Computed values

Calculations on LaRhIn2 in Cmcm with HSE yield a formation energy from the elements of -0.83 eV per atom.
With LDA, we obtain for ordered MgAl0.5In1.5O4 in R-3m (remark: doubtful: it includes the strain energy of another functional's geometry) a formation energy from the elements of -2.48 eV per atom.
Calculations on Sr2Ir2GaSi in P4mm with LDA (remark: doubtful: it includes the strain energy of another functional's geometry) yield a formation energy from the elements of -0.63 eV per atom.
Calculations on Sc8S5O7 in C2 with MACE-MPA-0 (machine-learned potential) yield a formation energy from the elements of -2.79 eV per atom.
Calculations on ScZrRuPt in F-43m with MS-B86bl yield a formation energy from the elements of -0.86 eV per atom.
Calculations on NaGaGeSe3S in P1 with PET-OMAD-S (machine-learned potential) yield a formation energy from the elements of -0.60 eV per atom.
Calculations on Ta3MoAl2C2 in P3m1 with r2SCAN+SOC yield a formation energy from the elements of -0.51 eV per atom.
With r2SCAN+SOC, we obtain for TiMo2Si2C5 in P3m1 a formation energy from the elements of 0.02 eV per atom.
With r²SCAN, we obtain for TiIrGe in P-6m2 a formation energy from the elements of -0.75 eV per atom.
With r²SCAN, we obtain for Au4InPd7 in P-43m a formation energy from the elements of 0.17 eV per atom.
Calculations on Sr2CuI6 in C2/m with HSE (remark: doubtful: it includes the strain energy of another functional's geometry) yield a formation energy from the elements of -1.33 eV per atom.
With r2SCAN+rVV10, we obtain for ordered Mg0.5Hg0.5SiAs1.5P0.5 in P1 (remark: doubtful: it includes the strain energy of another functional's geometry) a formation energy from the elements of -0.24 eV per atom.
With OFR2, we obtain for ScTiIr in P-62m a formation energy from the elements of -0.78 eV per atom.
Calculations on Na2PbBr4 in Cmmm with GGA-PBEsol yield a formation energy from the elements of -1.39 eV per atom.
With HSE, we obtain for AgNiSn in P42/mmc a formation energy from the elements of -0.04 eV per atom.
With LDA, we obtain for Hf2NiSn3 in R-3m a formation energy from the elements of -0.15 eV per atom.
With r2SCAN+SOC, we obtain for Li2GaF5 in P4/mmm a formation energy from the elements of -2.72 eV per atom.
Calculations on InAl2SbAs2 in Cm with revTPSS (remark: doubtful: it includes the strain energy of another functional's geometry) yield a formation energy from the elements of -0.25 eV per atom.
With PET-OMat-S (machine-learned potential), we obtain for PdRh3 in P-6m2 a formation energy from the elements of 0.07 eV per atom.
With AM05, we obtain for Zn7S4Se3 in R3m (remark: doubtful: it includes the strain energy of another functional's geometry) a formation energy from the elements of -0.71 eV per atom.
With r²SCAN, we obtain for Y2CoRu3P4 in C222 a formation energy from the elements of -1.08 eV per atom.
Calculations on Hf3Nb3Au2 in R32 with PET-OMAD-S (machine-learned potential) yield a formation energy from the elements of -0.26 eV per atom.
Calculations on SrYZn in I4/mmm with r2SCAN+SOC yield a formation energy from the elements of -0.13 eV per atom.
Calculations on Ba2Al2Se5 in P-3m1 with rVV10 yield a formation energy from the elements of -1.27 eV per atom.
Calculations on ZrSn3S3Se5 in P3m1 with rSCAN (remark: doubtful: it includes the strain energy of another functional's geometry) yield a formation energy from the elements of -0.74 eV per atom.
With PET-OMAD-S (machine-learned potential), we obtain for MgScPdSn in F-43m a formation energy from the elements of -0.63 eV per atom.
With r²SCAN, we obtain for KLuPo2 in P63/mmc a formation energy from the elements of -1.30 eV per atom.
With RPA@r2SCAN, we obtain for W3N2 in R-3m a formation energy from the elements of -0.21 eV per atom.
With LDA, we obtain for SnCd2Hg2Se5 in I-4m2 a formation energy from the elements of -0.29 eV per atom.
With MS0, we obtain for ordered Ga0.6Al0.4P0.4As0.6 in R3m (remark: doubtful: it includes the strain energy of another functional's geometry) a formation energy from the elements of -0.53 eV per atom.
Calculations on ordered Ti1.5Hf0.5Cu in P4/mmm with HSE yield a formation energy from the elements of -0.01 eV per atom.
With LDA, we obtain for ordered Na0.5Li1.5Se in P-4m2 a formation energy from the elements of -1.20 eV per atom.